Calculated properties

A C interstitial defect (C_i) in Al7BN8 in Cm (ordered alloy, under the most favorable growth conditions for the defect, Δμ_C = 0 eV relative to the elemental phase) was studied in r²SCAN with HSE06 band edges (remark: a lower state may be missing; not checked against measurements), where its formation energy with Fermi level at valence band top (charge +1) equals 1.44 eV. A W interstitial defect (W_i) in alpha-Al2O3 (overall spin moment 2 μB when the defect charge is +2, 1 μB when it is +1) was studied in HSE06 + one-dimensional multiphonon theory (remark: from an extrapolated curve; other routes probably dominate; depends on where the coupling is taken; such values missed their lab check badly, and real capture can be far faster), where its direct multiphonon capture cross-section at 300 K (electron capture at charge +2) equals 1.6e-18 cm², its direct multiphonon capture cross-section at 150 K (electron capture at charge +2) equals 2.3e-18 cm², its direct multiphonon capture cross-section at 450 K (electron capture at charge +2) equals 2.3e-18 cm², its direct multiphonon capture coefficient at 300 K (electron capture at charge +2) equals 3.1e-11 cm³/s and its activation energy of the capture cross-section near 300 K (electron capture at charge +2) equals 0.01 eV. Substitutional P on the N site (P_N) in β-Si3N4 in P63/m (6h N site, -2 charge state, off-site relaxed P, carrier–phonon scattering neglected, defect density 1×10²⁰ /cm³, isotropic average) was studied in r²SCAN + T-matrix and Boltzmann transport (remark: this method missed its lab check on dopants that give free carriers; the defect's scattering is probably a little low; this method makes the pure crystal's conductivity far too high), where its lattice thermal conductivity at 300 K (free paths limited by boundaries to 20 nm) equals 15.5 W/(m K), its lattice thermal conductivity at 300 K (free paths limited by boundaries to 100 nm) equals 27.8 W/(m K) and its lattice thermal conductivity at 300 K (free paths limited by boundaries to 1000 nm) equals 48.7 W/(m K). Within r²SCAN ΔSCF, an N atom (bonded to 1 N at 1.36 Å and 3 Ti at 2.03 to 2.04 Å; bonded to the added N; in the electrode's outer plane) at N on O's site (0.7 Å outside the electrode's outer plane) in a stack of monoclinic ZrO2(010) between TiN(001) electrodes with 5.5 more O per nm² (remark: atoms' shifts narrowly missed their lab check; one small model of the interface; includes a wider rearrangement of the stack; atoms move off their sites) is found to have a core-level N 1s binding energy (from the Fermi level, calibrated to one measured line) of 397.29 eV and a core-level N 1s binding-energy shift (relative to the mean line inside the electrode without the defect) of 0.11 eV. Within TASK, a complex of one oxygen vacancy and 2 hydrogen atoms near the interface of SiO2 on the polar surfaces of Al0.25Ga0.75N (d = 1.0 Å into a-SiO2 from the metal-polar (0001) Al0.25Ga0.75N interface (#1)) (remark: one site in one model; the same calculation in HSE06 missed its lab check) is found to have a transition level above valence band of Al0.25Ga0.75N (+2/0) of 1.64 eV. the TS2 structure for aqueous-phase Si–O scission of Si(GeH3)3-OH (a molecular model of SiGe) by the HF2⁻ anion (3 further explicit waters, etchant at 1 mol/L, associative path; at this point: Si-O breaks and H transfer) was studied in ωB97M-V/SMD//B3LYP-D4, where its Si-O Wiberg bond order (bond to the leaving group) equals 0.37, its intrinsic atomic orbital charge on the central Si equals 0.66 e and its intrinsic atomic orbital charge on the leaving O equals -0.77 e. An O atom (bonded to 3 In; 3.60 Å from the defect) at an O vacancy (charge 0; the missing O was bonded to 2 In, 1 Ga and 1 Zn; nearest metals In at 1.7 Å, In at 1.9 Å, Zn at 2.6 Å, Ga at 3.2 Å and Ga at 3.3 Å) in In-Ga-Zn oxide (amorphous, 5:1:3 metal atomic ratio) was studied in r2SCAN (remark: such values missed their lab check; a learned potential made the glass), where its quadrupole coupling C_Q of ¹⁷O equals 5.12 MHz and its field-gradient asymmetry η equals 0.28. Within HSE06, the complex formed by a Li interstitial defect and substitutional Pt (Li_i–Pt_Si) in Si-I (charge -1, spin 1, about Cs symmetry, nucleus: Si with 1 Pt at 2.35 Å, 3 Si at 2.35 to 2.40 Å and 1 Li at 2.69 Å, 2.35 Å from the atom with the most spin, mean of 2 alike) (remark: the ground state is unsure; sensitive to the k-mesh) is found to have a net spin on the atom (in its Voronoi cell) of 0.203 electrons, a net s spin on the atom (in its PAW sphere) of 0.018 electrons, a net p spin on the atom (in its PAW sphere) of 0.060 electrons and a net d spin on the atom (in its PAW sphere) of 0.005 electrons. Within B2GP-PLYP-D3(BJ)//ωB97X-D3(BJ), the gas-phase ion-pair formation e⁻ + LaH(NMe2)2 → La(NMe2)2⁺ + H⁻ + e⁻ (remark: not checked against measurements) is found to have a thermochemical threshold energy at 0 K of 6.89 eV. Within HSE06, Sc on Zr's site next to a vacancy of O in monoclinic ZrO2 in P21/c (in its lowest form at each charge) (remark: not checked against measurements) is found to have a lowest principal value of the elastic dipole (positive if it expands the crystal) (charge +1, Fermi level at the valence band top) of -5.7 eV, a middle principal value of the elastic dipole (positive if it expands the crystal) (charge +1, Fermi level at the valence band top) of -0.6 eV and a highest principal value of the elastic dipole (positive if it expands the crystal) (charge +1, Fermi level at the valence band top) of 1.5 eV. The complex formed by substitutional F on the O site and substitutional B on the Mg site (F_O–B_Mg) in rock salt MgO (charge +1, spin 1/2, about Cs symmetry, nucleus: O with 5 Mg at 1.97 to 2.06 Å, 2.77 Å from the atom with the most spin, mean of 2 alike) was studied in PBEsol on HSE06 geometries, where its isotropic ¹⁷O hyperfine coupling a equals -45.6 MHz, its axial ¹⁷O hyperfine coupling b (A∥ = a + 2b) equals -4.70 MHz, its quadrupole coupling eQVzz/h of ¹⁷O equals 1.19 MHz and its net spin on the atom (in its Voronoi cell) equals 0.043 electrons. A Cu interstitial defect (Cu_i) in ferroelectric LiNbO3 in R3c was studied in HSE06 (remark: a lower state may be missing; less sure for a partly filled d or f shell; the host's gap is unsure; the guest may have taken a host atom's site; this method missed its lab check), where its transition level below conduction band (+1/0) equals 0.63 eV.